AuTa16Mo7O48 (space group P-1) by r2SCAN+U => cell volume per atom 12 Å³/atom
Be2InAsTe2 (space group Cc) by HSE06 => computed bandgap 2.2 eV
triclinic ordered Ba0.5Ca0.5H2(100) slab (space group P-1) by r2SCAN => surface energy per unit area 0.3 J m⁻²
monoclinic bismuth telluride (Bi2Te3) (space group C2/m) by r2SCAN+rVV10 => formation energy per atom -0.2 eV per atom [experimental value: Bi2Te3 (trigonal, R-3m): formation enthalpy = -79 kJ/mol]